tetragonal CoTa4Si [I422, no. 97], neutral vacant tantalum site, 24-atom cell, μi = μi(pure element) | HSE (remark: doubtful: it includes the strain energy of another functional's geometry) | formation enthalpy 4.16 eV
tetragonal Ag3RuSc4 [P4/mmm, no. 123] | GGA-PBEsol | enthalpy of formation -0.40 eV/atom